Simulation summary

W8ScCu4Y3O32 (C2) by hybrid DFT (HSE06) → atomic volume 12 Å³ per atom
Ga3NiGdGe (I4/mmm), (118) surface plane by DFT (r2SCAN) → work function 3.9 eV